compound & symmetry & case & method & remark & E$_{bind}$ for Zr$_{Hf}^{0}$ + O$_{i}^{2+}$ → (Zr$_{Hf}$-O$_{i}$)$^{2+}$ (isolated defects minus complex) [eV] \\
\hline
HfO2 & Pca21 & Zr on Hf's site next to interstitial O & HSE & the host may rearrange around Zr_Hf–O_i(+2); the host may rearrange around O_i(+2) & -0.07 \\